Simulation summary

the (001) La5Si3 surface (I4/mcm) (another cut) was studied in DFT (r2SCAN), where its surface energy equals 0.81 J/m2.

Within r2SCAN+rVV10, Mg2Hg8SeS9 (P-4) is found to have a bulk modulus of 60 GPa.

LiTlCd2Te4 (Pmn21) was studied in r2SCAN+rVV10, where its theoretical band gap equals 1.06 eV.

Within evGW0 from r2SCAN, Cs3TlCl4 (P4/mmm) is found to have a least direct gap by evGW0 of 7.17 eV.

Sn2GeS3 (Pnma) was studied in HSE06+D3, where its strongest infrared line in HSE06 equals 171 cm⁻¹, its strength of the strongest infrared line in HSE06 equals 1688 km/mol per formula unit, its strength per volume of all the infrared lines in HSE06 equals 34.33 km/mol per Å³, its share of the strongest infrared line in the strength of all, in HSE06 equals 36 % and its highest vibration at Γ, without the longitudinal shift, in HSE06 equals 318 cm⁻¹.

In2AlP3 (Cc) was studied in a search for surface states (r2SCAN) (remark: may differ on a face or cut of like energy), where its theoretical semilocal surface band gap equals 1.59 eV.

LuInO3 (P63cm) (ion: Cu, by: interstitial, directions: 1) was studied in r2SCAN (on a learned potential's structures, which DFT didn't relax again where its forces were small, with any size correction from that potential's own relaxations), where its migration barrier for interstitial Cu along the easiest path equals 0.74 eV.

the (11-23) Sc2Fe3Co surface (R-3m) was studied in DFT (r2SCAN), where its work function equals 3.69 eV.

Within hybrid DFT (HSE06), Ba2HoInSe5 (Cmc21) (remark: 4f levels left out) is found to have a theoretical band gap of 2.05 eV.

N on O's site in Bi2WO6 (Aea2) was studied in r2SCAN, against HSE06's band edges, where its defect's classical barrier to capture equals 0.49 eV and its peak energy of the acceptor's emission equals 1.27 eV.

Within DFT (PBEsol), the (010) Ti3InGaB4 surface (Pmn21) is found to have a surface energy of 0.68 J/m2.

Ta2Co3Al (R-3m) was studied in DFT (r2SCAN), where its shear modulus equals 104 GPa and its Young's modulus equals 266 GPa.